First-principles data

compound & space group & case & functional & work function [eV] \\
\hline
monoclinic Al11 Ga1 Mg17(001) & Cm & terminated by half a layer of Mg, with 2 Al, Mg, 2 Mg, Mg and GaAl2 beneath & DFT-r2SCAN & 3.81 \\